Calculated properties

zinc-blende GeC | r²SCAN | V/N 11.9 Å³ per atom
Zr3HfO8 (space group I-42m) | r²SCAN | calculated Eg 4.70 eV